formula  space group  system  experiment  method  calculated widest gap in the density of states around EF [eV]  calculated occupied-unoccupied gap [eV]
cubic BaSnO3  Pm-3m, no. 221  S substitutional on O, x_S = 16.7%  undoped BaSnO3 (perovskite, Pm-3m): band gap = 3.1 eV  DD-r²SCANH  2.107  2.107